First-principles data

BaIr₂Sn₂ (010) (space group Fddd, #70), t_film = 8.6 Å | r2SCAN meta-GGA | mean nearest-neighbor separation: 2.756 angstrom | vertical distance between the film's topmost and bottommost nuclei: 7.182 angstrom | shortest interatomic distance: 2.556 angstrom
Ca₄Cu₃AgTe₄F₄ (space group I4̄2m, #121) | LAK (remark: doubtful: it includes the strain energy of another functional's geometry) | formation energy per atom: -2.03 eV atom⁻¹